Computed values

The (001) surface plane of Fe2GeO5 (Cmcm) (14.2 Å film) was studied in rigid-ion Morse (force field), where its surface energy γ equals 2.31 J/m².
Within PBEsol, the (110) surface plane of MnFeNiGa (F-43m) (8.0 Å film) (remark: doubtful) is found to have a surface energy γ of 2.16 J/m².
Within AM05, the (11-20) surface plane of KCdBiCl6 (P312) (13.8 Å film) (remark: doubtful: it includes the strain energy of another functional's geometry) is found to have a surface energy γ of 0.19 J/m².
Within HSE06, the (010) surface plane of Sr2PdGe2 (C2/m) (6.6 Å film) (remark: doubtful: it includes the strain energy of another functional's geometry) is found to have a surface energy γ of 0.84 J/m².
Within r2SCAN+SOC, the (10-10) surface plane of NbAuSe2 (P63/mmc) (8.9 Å film) (remark: doubtful: it includes the strain energy of another functional's geometry) is found to have a surface energy γ of 0.79 J/m².
The (110) surface plane of Au4Cu5Zn (C2/m) (11.2 Å film) was studied in r²SCAN, where its surface energy γ equals 1.41 J/m².
The (100) surface plane of Pb3O4 (Pbam) (17.0 Å film) was studied in r²SCAN, where its surface energy γ equals 0.32 J/m².
The (110) surface plane of TiNb2V (F-43m) (9.0 Å film) was studied in BEEF-vdW (remark: doubtful: it includes the strain energy of another functional's geometry), where its surface energy γ equals 2.07 J/m².